Computed values

r²SCAN gives copper at the silicon position (Cu_Si) in 3C-silicon carbide (F4̄3m) (net spin 3 μB at charge 0 and 2 μB at charge -1) (remark: the spin is unsure; such values missed their lab check) an E(q = 0, R_eq of q = -1) − E(q = 0, R_eq of q = 0) of 0.24 eV, a Huang-Rhys parameter for charge state 0, from the relaxed geometry of charge state -1 of 4.0, an energy of the effective phonon mode at charge 0, 1D configuration coordinate for the 0/-1 transition of 46 meV, an E(q = -1, R_eq of q = 0) − E(q = -1, R_eq of q = -1) of 0.24 eV, a Huang-Rhys parameter for charge state -1, from the relaxed geometry of charge state 0 of 4.0 and an energy of the effective phonon mode at charge -1, 1D configuration coordinate for the 0/-1 transition of 48 meV.
HISS gives C on Si's site next to interstitial F in diamond cubic Si (Fd-3m) (net spin 0 μB at charge +1 and 1 μB at charge 0) (remark: one charge is never the lowest (negative U); from an extrapolated curve; such values missed their lab check) an E(q = 0, R_eq of q = +1) − E(q = 0, R_eq of q = 0) of 0.11 eV and a Huang-Rhys parameter for charge state 0, from the relaxed geometry of charge state +1 of 4.7.
HISS predicts that the sulfur-hydrogen pair (S_O–Hᵢ) in α-quartz silica (P3₂21) (net spin 1 μB at charge 0 and 0 μB at charge -1, in a metastable form at charge 0) (remark: one charge is never the lowest (negative U); such values missed their lab check) has an E(q = 0, R_eq of q = -1) − E(q = 0, R_eq of q = 0) of 1.49 eV and an E(q = -1, R_eq of q = 0) − E(q = -1, R_eq of q = -1) of 1.32 eV.
HISS gives iron at the hafnium position (Fe_Hf) in ordered Hf₀.₅Zr₀.₅O₂ (Pc) (net spin 5 μB at charge -1 and 4 μB at charge -2) (remark: such values missed their lab check) an E(q = -1, R_eq of q = -2) − E(q = -1, R_eq of q = -1) of 1.09 eV, a Huang-Rhys parameter for charge state -1, from the relaxed geometry of charge state -2 of 19, an energy of the effective phonon mode at charge -1, 1D configuration coordinate for the -1/-2 transition of 50 meV, an E(q = -2, R_eq of q = -1) − E(q = -2, R_eq of q = -2) of 1.09 eV, a Huang-Rhys parameter for charge state -2, from the relaxed geometry of charge state -1 of 21 and an energy of the effective phonon mode at charge -2, 1D configuration coordinate for the -1/-2 transition of 47 meV.
r²SCAN gives the sulfur-hydrogen pair (S_O–Hᵢ) in baddeleyite-type hafnia (on the O site with 3 Hf neighbours at a mean 2.08 Å, net spin 1 μB at charge 0 and 0 μB at charge -1) (remark: one charge is never the lowest (negative U); such values missed their lab check) an E(q = 0, R_eq of q = -1) − E(q = 0, R_eq of q = 0) of 1.33 eV, a Huang-Rhys parameter for charge state 0, from the relaxed geometry of charge state -1 of 46, an energy of the effective phonon mode at charge 0, 1D configuration coordinate for the 0/-1 transition of 24 meV, an E(q = -1, R_eq of q = 0) − E(q = -1, R_eq of q = -1) of 1.78 eV, a Huang-Rhys parameter for charge state -1, from the relaxed geometry of charge state 0 of 56 and an energy of the effective phonon mode at charge -1, 1D configuration coordinate for the 0/-1 transition of 28 meV.
HISS gives sodium at the aluminum position (Na_Al) in α-aluminum oxide (R3̄c) (net spin 2 μB at charge 0 and 1 μB at charge -1) (remark: such values missed their lab check) an E(q = 0, R_eq of q = -1) − E(q = 0, R_eq of q = 0) of 1.47 eV, a Huang-Rhys parameter for charge state 0, from the relaxed geometry of charge state -1 of 20, an energy of the effective phonon mode at charge 0, 1D configuration coordinate for the 0/-1 transition of 64 meV, an E(q = -1, R_eq of q = 0) − E(q = -1, R_eq of q = -1) of 1.68 eV, a Huang-Rhys parameter for charge state -1, from the relaxed geometry of charge state 0 of 22 and an energy of the effective phonon mode at charge -1, 1D configuration coordinate for the 0/-1 transition of 69 meV.
HISS gives phosphorus at the oxygen position (P_O) in beta-gallium(III) oxide (on the O site with 4 Ga neighbours at a mean 2.01 Å, and after taking an electron on the O site with 3 Ga neighbours at a mean 1.87 Å, net spin 0 μB at charge +7 and 1 μB at charge +6) (remark: it has rearranged away from the named sites; the same atoms are lower as another defect; one charge is never the lowest (negative U); an unsure charge correction; from an extrapolated curve; such values missed their lab check) an E(q = +6, R_eq of q = +7) − E(q = +6, R_eq of q = +6) of 2.88 eV.
HISS gives the calcium-vacancy pair (Ca_Ga–V_Ga) in wurtzite gallium nitride (net spin 2 μB at charge +2 and 1 μB at charge +1) (remark: the same atoms are lower as another defect; such values missed their lab check) an E(q = +2, R_eq of q = +1) − E(q = +2, R_eq of q = +2) of 0.79 eV, a Huang-Rhys parameter for charge state +2, from the relaxed geometry of charge state +1 of 21, an energy of the effective phonon mode at charge +2, 1D configuration coordinate for the +2/+1 transition of 34 meV, an E(q = +1, R_eq of q = +2) − E(q = +1, R_eq of q = +1) of 0.79 eV, a Huang-Rhys parameter for charge state +1, from the relaxed geometry of charge state +2 of 20 and an energy of the effective phonon mode at charge +1, 1D configuration coordinate for the +2/+1 transition of 34 meV.